Computed values

* La$_{2}$ZnSnSe$_{5}$ (Cmc2$_{1}$, #36): r2SCAN+rVV10 shifted to the HSE06 gap long-wavelength limit of the optical refractive index n$_{∞}$ 3.14, high-frequency dielectric constant 9.86, index of refraction n for 589 nm light 3.78, Δn(λ → ∞) 0.015, birefringence Δn at 589 nm 0.083, direct absorption onset at α = 1 μm⁻¹ 1.52 eV
* Li2HfO3 (C2/c): DFT (r2SCAN) electron effective mass m* 0.73 m_0
* ordered Ta$_{0.5}$Nb$_{0.5}$W (P4/mmm, #123): DFT (r2SCAN) unscreened intraband plasma energy 7.93 eV, minimum principal-axis bare plasma energy ħω_p,min 7.87 eV, energy of the lowest-lying plasmon 14.69 eV, LSPR quality factor −ε′/ε″ (λ = 633 nm) 0.25, solar absorptance at zero transmittance 34 %, luminous transmittance of a 10 nm thick film 25 %
* Y2IrAgAl4 (Amm2, no. 38): DFT (r2SCAN) nearest-neighbour Ir–Al distance 2.56 Å, nearest-neighbour Ag–Al distance 2.63 Å, nearest-neighbour Y–Ir distance 2.90 Å, nearest-neighbour Y–Ag distance 2.94 Å
* Ni9Ga2Te (P4/mmm): DFT (r2SCAN) electron occupation of the 5s subshell per tellurium atom 1.7, barycentre of the filled part of the Te 5s band referenced to the Fermi energy -13.62 eV, electron occupation of the 5p subshell per tellurium atom 4.1, barycentre of the filled part of the Te 5p band referenced to the Fermi energy -6.44 eV
* Ca$_{3}$Cu$_{2}$O$_{4}$Cl$_{2}$ (I4/mmm, #139): r2SCAN shifted to the HSE06 gap long-wavelength limit of the optical refractive index n$_{∞}$ 2.12, high-frequency dielectric constant 4.51, index of refraction n for 589 nm light 2.26, Δn(λ → ∞) 0.389, birefringence Δn at 589 nm 0.535, ν$_{d}$ 9.4
* CaPd$_{4}$In$_{2}$Al (R$\bar{3}$m, #166): DFT (r2SCAN) optical reflectivity R at 450 nm 35 %, optical reflectivity R at 550 nm 60 %, optical reflectivity R at 633 nm 69 %, optical reflectivity R at 650 nm 70 %
* CsGa2PaBr8 (P-1): r2SCAN+rVV10 mean Bader basin volume V$_{Bader}$ of Cs 40.0 Å3, mean Bader basin volume V$_{Bader}$ of Ga 28.3 Å3, mean Bader basin volume V$_{Bader}$ of Pa 18.9 Å3, mean Bader basin volume V$_{Bader}$ of Br 38.8 Å3
* Cu$_{2}$TeBr$_{6}$ (R$\bar{3}$, #148): r2SCAN+rVV10 elastic constant C$_{11}$ 43.1 GPa, elastic constant C$_{12}$ 17.7 GPa, elastic constant C$_{13}$ 9.3 GPa, elastic constant C$_{33}$ 25.8 GPa, elastic constant C$_{44}$ 6.1 GPa, elastic constant C$_{14}$ 0.5 GPa
* Gd$_{3}$NbO$_{4}$S$_{3}$ (Pna2$_{1}$, #33): DFT (r2SCAN) m*$_{DOS}$ (electrons) 14 m_0, conduction band effective density of states N$_{c}$ at 300 K 1.3e+21 cm^-3, separation between the lowest conduction band and the next one of the same spin 0.00 eV, hole eff. mass 1.2 m_0, m*$_{DOS}$,h 1.9 m_0, valence band effective density of states N$_{v}$ at 300 K 6.6e+19 cm^-3
* Ta$_{3}$NbPt (P2$_{1}$/m, #11): DFT (r2SCAN) electron occupation of the 5d subshell per tantalum atom 4.0, barycentre of the filled part of the Ta 5d band referenced to the Fermi energy -2.20 eV, electron occupation of the 4d subshell per niobium atom 4.3, barycentre of the filled part of the Nb 4d band referenced to the Fermi energy -1.91 eV, electron occupation of the 5d subshell per platinum atom 8.8, barycentre of the filled part of the Pt 5d band referenced to the Fermi energy -4.20 eV
* Hf4C2AsSe (P-6m2): DFT (r2SCAN) bulk modulus 175 GPa
* LaPdZn$_{3}$ (Cmcm, #63): DFT (r2SCAN) formation energy per atom -0.52 eV per atom
* PuH$_{2}$ (plutonium(II) hydride) (Fm$\bar{3}$m, #225): DFT (r2SCAN) interband ε$_{2}$ at 0.5 eV 12, interband ε$_{2}$ at 0.75 eV 8.6, interband ε$_{2}$ at 1 eV 9.9, interband ε$_{2}$ at 1.25 eV 21, interband ε$_{2}$ at 1.5 eV 15, interband ε$_{2}$ at 2 eV 9.2
* RuPd$_{4}$ (I4/m, #87): DFT (r2SCAN) atomic volume 14.8 Å³/atom
* Sr$_{3}$Ag$_{2}$Sn$_{2}$ (Pbcm, #57): DFT (r2SCAN) average net Bader charge per Sr atom 1.34 e, average net Bader charge per Ag atom -0.69 e, average net Bader charge per Sn atom -1.31 e
* HgVTeO$_{6}$ (C2/c, #15): DFT (r2SCAN) elastic constant C$_{44}$ 23.1 GPa, elastic constant C$_{55}$ 26.3 GPa, elastic constant C$_{66}$ 57.0 GPa, elastic constant C$_{15}$ 7.6 GPa, elastic constant C$_{25}$ 10.0 GPa, elastic constant C$_{35}$ 13.9 GPa
* Zr$_{3}$CoSi$_{3}$ (C2/m, #12): DFT (r2SCAN) net magnetic moment μ 0.00 Bohr magnetons per atom
* NbVCP (P-6m2): DFT (r2SCAN) L* value 76, a* 2, b* (CIELAB color) 1, C* 3
* V$_{3}$Cr (R$\bar{3}$m, #166): DFT (r2SCAN) avg. Im ε$_{inter}$ for λ from 800 to 2500 nm 54
* Sr$_{2}$BiScO$_{6}$ (R$\bar{3}$, #148): hybrid DFT (HSE06) computed E$_{g}$ 3.78 eV
* YZnB5O10 (P21/c): DFT (r2SCAN) electron occupation of the 2p subshell per oxygen atom 4.9, occupied O 2p band center relative to the valence band maximum -3.11 eV
* Ta4BSe5 (C2/m): DFT (r2SCAN) density of states at the Fermi level with spin-orbit coupling 0.21 per eV per atom
* CuHgSCl (Pmma): r2SCAN+rVV10 formation energy per atom -0.50 eV per atom